| Formula | Case | Theory | Remark | Result |
|---|---|---|---|---|
| Rh substituting for one Si atom at a depth of 1.5 Å in Si-terminated IrSi(011) | b < a < c setting | rev-vdW-DF2 | this method missed its lab check on pure metals; a whole plane shifted sideways, so it may depend on the slab's size | energy to replace one silicon atom with rhodium using the elemental solids as reservoirs 2.53 eV |
| substitutional Ga at the Ti site 0.4 Å below the Si/Ti-terminated TiSi(210) surface | axis convention b < c < a | BEEF-vdW on rescaled rev-vdW-DF2 geometries | the same calculation in rev-vdW-DF2 missed its lab check on pure metals | substitution energy of Ga for Ti (Ga referenced to gas-phase GaH3 minus 3/2 H2, Ti to solid Ti) 0.19 eV; segregation energy E_seg with respect to the same type of site at a depth of 5.1 Å (negative if this site is favoured) -2.03 eV |
| TiN(100) surface with one Ti atom 4.2 Å below it replaced by Mn | - | r²SCAN+rVV10 on rescaled rev-vdW-DF2 geometries | the same calculation in rev-vdW-DF2 missed its lab check on pure metals | substitution energy E_sub (references: gas-phase Mn atom, bulk solid Ti) -0.53 eV |
| Ga substituting for one Sc atom at a depth of 2.6 Å in Sc-terminated ScSi(010) | axis convention c < a < b | rev-vdW-DF2 | this method missed its lab check on pure metals; run without spin, though it may be magnetic | substitution energy of Ga for Sc (Ga referenced to gas-phase GaH3 minus 3/2 H2, Sc to solid Sc) 1.30 eV |
| Zr_Mo in MoSi2(10-11) (hexagonal, Si termination, site depth 2.4 Å) | - | BEEF-vdW on rescaled rev-vdW-DF2 geometries | the same calculation in rev-vdW-DF2 missed its lab check on pure metals | energy to replace one molybdenum atom with zirconium using the elemental solids as reservoirs 0.37 eV; segregation energy E_seg with respect to the same type of site at a depth of 4.6 Å (negative if this site is favoured) 0.11 eV |
| amorphous Ru50Zr50 with one Zr atom replaced by Au | mean value over the sites sampled | RPBE on r²SCAN geometries | not checked against measurements; a learned potential made the glass; only 1 site gave a value | substitutional defect formation energy (bulk Au and bulk Zr reservoirs) 1.08 eV |
| substitutional Pd at a site 2.2 Å below the Nb(110) surface | - | RPBE on rescaled rev-vdW-DF2 geometries | the same calculation in rev-vdW-DF2 missed its lab check on pure metals | energy to replace one niobium atom with palladium using the elemental solids as reservoirs -0.29 eV; segregation energy E_seg with respect to the same type of site at a depth of 4.6 Å (negative if this site is favoured) 0.53 eV |
| substitutional Ga at the Si site 1.6 Å below the Ni/Si-terminated NiSi(010) surface | b < a < c setting | RPBE on rescaled rev-vdW-DF2 geometries | the same calculation in rev-vdW-DF2 missed its lab check on pure metals | substitution energy of Ga for Si (Ga referenced to gas-phase GaH3 minus 3/2 H2, Si to solid Si) -0.71 eV; segregation energy E_seg with respect to the same type of site at a depth of 5.0 Å (negative if this site is favoured) 0.13 eV |
| substitutional In at a site 2.3 Å below the Ru(10-11) surface | - | RPBE on rescaled rev-vdW-DF2 geometries | the same calculation in rev-vdW-DF2 missed its lab check on pure metals | substitution energy of In for Ru (In referenced to gas-phase InH3 minus 3/2 H2, Ru to solid Ru) -0.31 eV; segregation energy E_seg with respect to the same type of site at a depth of 4.4 Å (negative if this site is favoured) 0.29 eV |
| Ir in place of one Co atom 0.1 Å below the Co/Si-terminated CoSi(100) surface | - | RPBE on rescaled rev-vdW-DF2 geometries | the same calculation in rev-vdW-DF2 missed its lab check on pure metals; the clean slab may be magnetic | formation energy of substitutional Ir on the Co site, referenced to solid Ir and ferromagnetic solid Co -0.43 eV |
| Ir in place of one Ti atom 1.0 Å below the Si-terminated C49-TiSi2(021) surface | axes a < c < b | BEEF-vdW on rescaled rev-vdW-DF2 geometries | the same calculation in rev-vdW-DF2 missed its lab check on pure metals; the real surface would probably be partly covered by its own adatoms | energy to replace one titanium atom with iridium using the elemental solids as reservoirs 0.43 eV; segregation energy E_seg with respect to the same type of site at a depth of 4.5 Å (negative if this site is favoured) -1.70 eV |
| substitutional Zr at a site 1.4 Å below the Mo(100) surface | - | BEEF-vdW on rescaled rev-vdW-DF2 geometries | the same calculation in rev-vdW-DF2 missed its lab check on pure metals | energy to replace one molybdenum atom with zirconium using the elemental solids as reservoirs -0.02 eV; segregation energy E_seg with respect to the same type of site at a depth of 4.6 Å (negative if this site is favoured) -0.19 eV |
| substitutional Nb at a site 4.3 Å below the Rh(111) surface | - | RPBE on rescaled rev-vdW-DF2 geometries | the same calculation in rev-vdW-DF2 missed its lab check on pure metals | energy to replace one rhodium atom with niobium using the elemental solids as reservoirs -1.85 eV |
| substitutional H at a site 1.8 Å below the Cu(100) surface | H off-centre in the vacancy, vacancy formation energy included | BEEF-vdW on rescaled rev-vdW-DF2 geometries | the same calculation in rev-vdW-DF2 missed its lab check on pure metals | E_sub(H_Cu), references ½ H2 gas and solid Cu 0.72 eV; segregation energy E_seg with respect to the same type of site at a depth of 5.4 Å (negative if this site is favoured) -0.65 eV |
| (111) face of palladium with one hydrogen atom incorporated substitutionally in its first atomic layer | H off-centre in the vacancy, vacancy formation energy included | rev-vdW-DF2 | this method missed its lab check on pure metals | E_sub(H_Pd), references ½ H2 gas and solid Pd 0.51 eV; segregation energy E_seg with respect to the same type of site at a depth of 4.5 Å (negative if this site is favoured) -0.49 eV |
| amorphous Ni50Ta50 with one Ta atom replaced by Sb | mean value over the sites sampled | PBEsol on r²SCAN geometries | not checked against measurements; a learned potential made the glass; only 2 sites gave a value | substitutional defect formation energy (bulk Sb and bulk Ta reservoirs) 0.02 eV |
| Rh_Si defect 0.6 Å beneath the Ni-terminated (100) surface of δ-Ni2Si | b < a < c setting | BEEF-vdW on rescaled rev-vdW-DF2 geometries | the same calculation in rev-vdW-DF2 missed its lab check on pure metals; the clean slab may be magnetic | energy to replace one silicon atom with rhodium using the elemental solids as reservoirs 2.20 eV |
| Nb_Al defect in the first atomic plane of the Al-terminated (001) facet of θ-CuAl2 | off-site relaxation of Nb | rev-vdW-DF2 | this method missed its lab check on pure metals | energy to replace one aluminum atom with niobium using the elemental solids as reservoirs 0.86 eV; segregation energy E_seg with respect to the same type of site at a depth of 4.7 Å (negative if this site is favoured) 0.61 eV |
| amorphous Ru46W28N26 with one W atom replaced by Mg | mean value over the sites sampled | RPBE on r²SCAN geometries | not checked against measurements; a learned potential made the glass; only 2 sites gave a value | substitutional defect formation energy (bulk Mg and bulk W reservoirs) -0.08 eV |
| amorphous W50Si20N30 with one W atom replaced by Pt | mean value over the sites sampled | PBEsol on r²SCAN geometries | not checked against measurements; a learned potential made the glass | substitutional defect formation energy (bulk Pt and bulk W reservoirs) 0.59 eV |
| amorphous Mo2C with one Mo atom replaced by Y | mean value over the sites sampled | r²SCAN | not checked against measurements; a learned potential made the glass | substitutional defect formation energy (bulk Y and bulk Mo reservoirs) 0.83 eV |
| substitutional vanadium on an tantalum site in a-Ta50C25N25 | mean value over the sites sampled | RPBE on r²SCAN geometries | not checked against measurements; a learned potential made the glass | substitutional defect formation energy (bulk V and bulk Ta reservoirs) 0.11 eV |
| Sc substituting for one Si atom at a depth of 5.6 Å in Si-terminated ZrSi2(021) | in the c < a < b setting, Sc leaves the lattice site during relaxation | RPBE on rescaled rev-vdW-DF2 geometries | the same calculation in rev-vdW-DF2 missed its lab check on pure metals | energy to replace one silicon atom with scandium using the elemental solids as reservoirs 1.28 eV |
| one Rh atom filling a single Al vacancy 2.1 Å beneath the Al/Co-terminated (110) facet of CoAl | - | rev-vdW-DF2 | this method missed its lab check on pure metals | energy to replace one aluminum atom with rhodium using the elemental solids as reservoirs 1.96 eV; segregation energy E_seg with respect to the same type of site at a depth of 4.1 Å (negative if this site is favoured) -0.22 eV |